Computed values

compound	symmetry	system	experiment	theory	remark	result
Ta4Rh	I4/m, no. 87	-	-	HSEsol	-	calculated E_gap 0.0 eV
Hf2CSe	P63/mmc	-	-	rev-vdW-DF2	doubtful: it includes the strain energy of another functional's geometry	formation energy per atom -1.3 eV atom⁻¹
Sb	Pm-3m, no. 221	-	-	r²SCAN	-	density of states within about 0.2 eV of the Fermi energy 0.477 states/eV per atom; ⟨vF⟩ 16.10 10⁵ m/s
Cr4AgHgSe8	F-43m	-	-	LDA	-	density of states within about 0.4 eV of the Fermi energy 0.333 states/eV per atom; spin polarisation near the Fermi level 69.11 %; largest local magnetic moment (spin contribution) 2.745 μB
LiCuAg3Zn4	Imm2, no. 44	-	-	GAM	-	V/N 16 Å³ per atom
TaCo4Cu	F-43m	+4.5% biaxial strain in the (001) plane	-	PBEsol+DMFT	-	largest screened d-shell local moment in the paramagnetic phase 0.420 μB; maximum short-time (τ = 0) d-shell moment 1.492 μB; quasiparticle mass enhancement factor m*/mb 1.709
Y2Si2O7	P21/m	-	Y2Si2O7 (phase not stated): refractive index = 1.731 (at 589 nm, least principal value)	HSE06+BSE	-	589 nm refractive index with excitonic contributions included 1.829
SrCaSnPbTe4	P2/m, no. 10	-	-	GLLB-SC	-	electron band mass 0.23 m0
SrInAlF6	P312	-	-	HSE06	-	calculated Eg (direct) 5.161 eV
Au2SnTe3	Cmc21	-	-	SCAN	-	density of states within about 0.4 eV of the Fermi energy 0.338 states/eV per atom
CaTl2CdF6	P4/mmm, no. 123	pressure: 3 GPa	-	HSE06	-	calculated E_gap 5.5 eV
VMo3Se7Te	P3m1, no. 156	-	-	rev-vdW-DF2	-	net spin moment 0.1 μ_B/atom